When lateral Pt diffusion within the coincidence-lattice interface of Rh(111) on Ti-terminated TiN(111) (near-coincidence 16:13 cell, rotated through 13.9°, TiN layer under -0.4% and -0.4% in-plane strain) is calculated with DFT (PBEsol) (remark: the same calculation in r2SCAN missed its lab check; an idealized interface), the energy penalty for substitutional occupancy by Pt relative to its most stable state there is 0.00 eV.
We ran DFT (r2SCAN) on Pt transport along the (101̄2)/[12̄10] symmetric tilt grain boundary in hexagonal close-packed Ru (remark: this method missed its lab check) and found that its energy penalty for substitutional occupancy by Pt relative to its most stable state there is 0.00 eV and its relative energy of the substitutional Pt–vacancy pair on Ru sites, referenced to the most stable Pt state there is 1.23 eV.